Calculated properties

bulk InAs (F-43m) in which 3.12% of the indium sites are occupied by magnesium (impurity density 5.6×10²⁰ cm⁻³), periodically arranged neutral impurities, cell dimensions from r2SCAN+rVV10 for the undoped crystal, no spin-orbit interaction | LAK on r²SCAN geometries (remark: not checked against measurements) | hole Fermi energy (E_v − E_F) with the acceptors replaced by host atoms and their holes compensated by jellium: 0.175 eV
amorphous SiO2 with 4.1 OH/nm², Mo(CO)6 adsorbed on a full inhibitor layer of benzotriazole (bound by benzotriazole + OH* → C6H4N3* + H2O; 2.1 per nm²), surface cell area 1.45 nm² | rev-vdW-DF2//r²SCAN+rVV10 (remark: not checked against measurements; one patch of a glass that a learned potential made; the slab has a lower form) | molecular ΔE_ads (negative for binding): -0.58 eV
Na (single atom) / pristine free-standing graphene | RPBE on r²SCAN+rVV10 geometries (remark: the same calculation in r2SCAN+rVV10 missed its lab check; may not be converged) | E_b at the lowest-energy site, relative to the free atom (positive = bound): 0.44 eV | transition-state energy relative to the isolated atom, for passage through the sheet: 11.83 eV
amorphous indium zinc oxide with an atomic In:Zn ratio of 1:5, In atom (bonded to 5 O at 2.09 to 2.22 Å), sample 2, generated by quenching, no defect introduced | r²SCAN with semicore states (remark: such values missed their lab check, which had only other elements; a learned potential made the glass) | ¹¹⁵In quadrupolar coupling constant C_Q: 140 MHz
β-Si3N4 (P63/m), Ge on Si's site next to a vacancy of N, charge 0, spin 1/2, on the N site with 3 Si at a mean 1.73 Å, about Cs symmetry, nucleus: Si with 3 N at 1.71 to 1.73 Å, 3.25 Å from the atom with the most spin | PBEsol on HSE06 geometries (remark: the isotropic part lacks core polarization) | isotropic hyperfine interaction with the ²⁹Si nucleus: -362 MHz | ²⁹Si anisotropic HFCC A_aniso (A∥ = A_iso + 2A_aniso): -25.4 MHz
HexSH adsorbed on bare θ-TaN(0001), ending in Ta, molecular adsorption, coverage 1.12 nm⁻² | r²SCAN+rVV10 (remark: the surface is metastable, as it has a lower form; at best metastable, as a reacted form is lower in r2SCAN+rVV10) | adsorbate charge state from Bader charge analysis (net charge, electron gain negative): -0.48 e | work function change upon adsorption: -1.33 eV
amorphous indium gallium oxide with an atomic In:Ga ratio of 1:5, O atom (neighbours Ga at 1.86 Å (which has 4 O), Ga at 1.89 Å (5 O), Ga at 1.89 Å (4 O); H at 2.23 Å; 2.23 Å from the defect) at interstitial H (charge 0; as H on metal; nearest metals Ga at 2.1 Å, Ga at 2.1 Å, Ga at 2.6 Å, Ga at 3.0 Å and Ga at 3.1 Å) | r²SCAN (remark: a learned potential made the glass; this form is never the stable one in HSE06) | atomic s spin population ρ_s in the PAW sphere: 0.004 electrons | atomic p spin population (PAW sphere): 0.066 electrons
gas-phase reaction GeBr4 + NH3 → GeBr3(NH2) + HBr | ωB97M-V//PBE0-D3(BJ) (remark: not checked against measurements) | ΔrH(298 K): 48.0 kJ mol⁻¹ | reaction Gibbs free energy at 298 K and 1 bar: 41 kJ mol⁻¹ | reaction Gibbs free energy at 500 K and 1 bar: 36 kJ mol⁻¹ | reaction Gibbs free energy at 700 K and 1 bar: 29 kJ mol⁻¹
a free-standing (011) film of 7 cation layers cut from polar orthorhombic (Pca21) HfO2, polar axis c, bare | HSE06 on r²SCAN+rVV10 geometries (remark: not checked against measurements; includes the effect of the field from its faces' net charge; it may have no barrier to the lower form; only metastable) | surface excess energy per unit area relative to the parent crystal, averaged over both sides: 1.749 J/m² | energy with respect to the bulk monoclinic (P21/c) phase: 651.6 meV per cation
amorphous SiBCN (hydrogen content 8 at.%, cell composition Si28B24N54C8H10), reaction B-C + H2 → B-H + H-C of one molecule with one B-C bond, local environment of one bond selected as typical: 1.55 Å long, 2 N and 1 C on the attacked B, 2 B and 2 Si on the outgoing C, whose other bonds lie at 99°, 111° and 118° to it | r²SCAN+rVV10 (remark: the glass is a bond-switching model; other bonds change too; this glass's gap and easiest reactions may be those of defects) | zero-point energy correction to the transition-state energy relative to the free gas and the empty glass: 0.16 eV
amorphous Al2O3 with 7.2 OH groups/nm², O atom (bonded to H and S; donating an H bond to O) of intact adsorbed MeSO3H, at a coverage of 0.90/nm² | PBEsol ΔSCF on r²SCAN+rVV10 geometries (remark: its lab check passed, but had no case like this; one small patch, and a learned potential made the glass; the surface is metastable, as it has a lower form; at best metastable, as a reacted form is lower) | O 1s binding energy (referenced to the vacuum level of the adsorbate-free surface, calibrated to one measured line): 538.52 eV | O 1s relative binding energy (substrate line set to zero): 2.48 eV
breaking of the Ti-O bond in a cluster model of TiO2, Ti(OH)2F-OTi(OH)3, on reaction with OH⁻ in the aqueous phase, 3 extra explicit H2O, [etchant] = 1 M, hydrolysis pathway | r²SCAN-D4/SMD//B3LYP-D4 (remark: this method missed its lab check; the change with temperature is unreliable; the metal has fewer neighbors than in many solids, so may react far more easily than its film; the metal may hold too few waters; ωB97M-V's barriers on metals are below measured ones; forms with a further bridge, which can be much lower, were left out) | base-10 logarithm of the per-bond Eyring rate in s⁻¹ at 80 °C and an etchant concentration of 1 mol L⁻¹: 6.4